- a-SiO2 (4.1 OH/nm²), surface O atom (bonded to H and Si, and to Zr of the adsorbate; 0.6 Å below the adsorbate-free surface's top heavy atom) beside the adsorbed product of the step O-H* + (O)2Zr(NMe2)2* → (O)3Zr(NMe2)* + HNMe2 (earlier: Zr(NMe2)4 binds at O-H and loses NMe2 as HNMe2, then the grafted group loses NMe2 as HNMe2 to another O-H), θ = 0.69 nm⁻²: r2SCAN on r2SCAN+rVV10 geometries (remark: one small patch, and a learned potential made the glass; the surface is metastable, as it has a lower form; the product may have lower forms) ground-state Bader charge of O -1.49 e, O Bader charge (core-hole state, incl. hole charge) -0.90 e
- a Ga dangling bond (backed by three N) with added NH2 near the interface of SiO2 on the polar faces of GaN, 0.7 Å into the GaN from interface 1, the Ga face, (0001), of GaN against SiO2: hybrid DFT (HSE06) (remark: one site in one model; the passivant also bonds to other atoms; its depth differs with its charge) total spin magnetisation in charge state +2 0.00 μ_B
- amorphous Ga-Zn oxide (Ga:Zn = 1:2), Zn atom (bonded to 4 O; 3.97 Å from the defect) at interstitial H (charge -1; as a hydroxyl; nearest metals Zn at 2.4 Å, Zn at 2.5 Å, Ga at 2.6 Å, Zn at 2.7 Å and Ga at 3.2 Å): DFT (r2SCAN) (remark: such values missed their lab check; a learned potential made the glass; the structure isn't a minimum in HSE06; metals trap two of the electrons, and in HSE06 such forms are almost never as stable as charge +1; includes a lasting rearrangement of the glass) C_Q(⁶⁷Zn) 17.2 MHz, EFG asymmetry parameter η 0.55
- a-SnO2 with interstitial H, sample-averaged: DD-PBE0 + transition-state theory with r2SCAN prefactors (remark: a learned potential made the glass; the activation energy is too high, to judge by measurements on In-Ga-Zn oxides) E_a from an Arrhenius fit of the defect diffusivity over 100–400 °C, charge state +1 1.26 eV
- transition structure for the gas-phase insertion reaction between AlF3 and GeH2 to give Al(GeH2F)F2, step 2 of 2 on the singlet surface: ωB97X-D3(BJ) aluminum–fluorine distance for the bond that the reaction cleaves 2.53 Å, aluminum-fluorine bond order from Mayer analysis for the bond that the reaction breaks 0.15, Al–Ge distance (bond formed in the reaction) 2.39 Å, Al-Ge Mayer bond order (bond formed by the reaction) 0.93, Ge–F distance (bond formed in the reaction) 1.82 Å, Ge-F Mayer bond order (bond formed by the reaction) 0.73
- amorphous mixed oxide of indium, gallium and zinc in the atomic proportions 1:4:1, In atom (bonded to 6 O at 2.04 to 2.61 Å), non-defective cell, melt-quench realization 6: HSE06 on r2SCAN geometries (remark: such values missed their lab check, which had only other elements; a learned potential made the glass) QCC C_Q for In-115 252 MHz
- surface-hydroxylated anatase TiO2(001) (4.7 OH_t/nm²), Cl atom (in Cl5Si2; bonded to Si; one of 5 alike) of the adsorbed product of the step O-H* + Si2Cl6 → O-Si(SiCl3)Cl2* + HCl (SiCl3 = trichlorosilyl), θ = 0.78 nm⁻²: HSE06 ΔSCF on r2SCAN+rVV10 geometries (remark: its lab check passed, but had no case like this; the real surface's full reconstruction is left out; the product may have lower forms) BE(Cl 2p3/2) relative to E_vac of the surface prior to adsorption (single-line experimental calibration) 205.34 eV
- hydrogen interstitial (H_i) in amorphous In-Hf oxide with In:Hf = 5:1, 155-atom cell, configuration 5: r2SCAN + transition-state theory (remark: a learned potential made the glass; the activation energy is too high, to judge by measurements on In-Ga-Zn oxides) log10 diffusion coefficient (cm²/s) of the defect with charge +1 at T = 100 °C -14.4, log10 diffusion coefficient (cm²/s) of the defect with charge +1 at T = 200 °C -11.8, log10 diffusion coefficient (cm²/s) of the defect with charge +1 at T = 300 °C -10.1, log10 diffusion coefficient (cm²/s) of the defect with charge +1 at T = 400 °C -8.9
- the reaction MoO2* → MoO* + O* on Si-terminated tetragonal MoSi2(112) precovered with 16.9 Si per nm², 1.24 nm² cell: RPBE//rev-vdW-DF2 (remark: the surface itself rearranges; the layer rearranges into a lower form than its reference; the layer has a lower arrangement that the search missed; the barrier may be far too high, as the path may not begin at the reactant's lowest pose; the saddle has no imaginary mode on a rigid slab; counts from the reactant's rearranged layer) E_TS − E_IS, with the adsorbed reactant as initial state 0.37 eV, activation barrier for the back reaction starting from separately adsorbed products 0.64 eV
- amorphous In-Ga-O with In:Ga = 1:5, O atom (bonded to 3 Ga; 2.56 Å from the defect) at an O vacancy holding one H (charge -1; as H on metal; the missing O was bonded to 3 Ga; nearest metals Ga at 1.8 Å, Ga at 1.8 Å, Ga at 2.0 Å, Ga at 3.3 Å and Ga at 3.6 Å): LAK on r2SCAN geometries (remark: such values missed their lab check; a learned potential made the glass; metals trap two of the electrons, and in HSE06 such forms are almost never as stable as charge +1) C_Q(¹⁷O) 5.48 MHz
- diplatinum silicide (Pt2Si) [No. 139], free-standing [110] NW (diameter 0.92 nm), wire stoichiometry Pt16Si8, 24 atoms in the 1D unit cell: PBEsol on rescaled r2SCAN geometries (remark: this method missed its lab check on elements' work functions) electron work function 5.04 eV
- α-quartz germanium oxide [No. 152], Ti dopant on a Ge site, total magnetization (μB): 1 for q = +1, 0 for q = 0: HSE06 + one-dimensional multiphonon theory (remark: the same atoms are lower as another defect; from an extrapolated curve; such values missed their lab check badly, and real capture can be far faster) σ_p(T = 300 K) for direct multiphonon capture of a hole at a defect of charge 0 1.3e-17 cm², σ_p(T = 150 K) for direct multiphonon capture of a hole at a defect of charge 0 1.4e-18 cm², σ_p(T = 450 K) for direct multiphonon capture of a hole at a defect of charge 0 4.2e-17 cm², C_p (300 K, direct multiphonon capture, defect charge q = 0 before capture) 4.7e-11 cm³/s, E_a(σ_p) near 300 K, q = 0 before capture 0.08 eV